Computed values

When a threefold-coordinated Si atom with one dangling bond and three Si neighbours, near the interface between Si2N2O and Si(001) (1.0 Å into the Si from interface 2, total charge 0, reaction: Si-H → H in one of that atom's back bonds) is calculated with r2SCAN + transition-state theory with a kT/h prefactor (remark: one path at one site in one model; the same calculation in HSE06 missed its lab check), the log10 kf (kf in s⁻¹, ZPE-corrected) at 125 °C is -6.9, the log10 kf (kf in s⁻¹, ZPE-corrected) at 400 °C is 1.4, the zero-point-corrected log10 of the reverse reaction rate in s⁻¹ at 125 °C is 10.4 and the zero-point-corrected log10 of the reverse reaction rate in s⁻¹ at 400 °C is 11.6.

When the aqueous cleavage of the Si-O bond of SiF2-O in the ring SiF2O(SiH2O) (a cluster model of strained SiO2) by F⁻ (3 further explicit waters, etchant at 1 mol/L, associative path) is calculated with PBE0-D3(BJ)/SMD//B3LYP-D4 (remark: this method missed its lab check; the change with temperature is unreliable; rough, as its top isn't a saddle), the decadic logarithm of the Eyring–Polanyi rate per bond in s⁻¹ at 80 °C with etchant at 1 mol dm⁻³ is 5.5.

We ran ωB97X-D3(BJ) on gaseous TeCl(NH2)⁺ (doublet, cation of: amidochlorotellurium) and found that its stockholder (Hirshfeld) charge on Te is 0.77 e, its stockholder (Hirshfeld) charge on Cl is 0.06 e, its Hirshfeld charge of the amido ligand is 0.17 e, its Te Hirshfeld spin population is 0.65, its Cl Hirshfeld spin population is 0.07 and its Hirshfeld ρ_spin(NH2) is 0.28.

We ran HSE06 on O interstitial in an amorphous Ga-Zn mixed oxide (Ga:Zn = 5:1 by moles of metal) (at a site where it rests at charge 0 as a peroxide ion, with O bonded to Ga at 1.82 Å, and O bonded to Zn at 1.92 Å, Ga at 1.92 Å) (remark: a learned potential made the glass; not checked against measurements, and a related check on crystals missed; the RPA puts such levels lower in energy; one site in one model) and found that its transition level (0/2-) below Ec is 1.74 eV.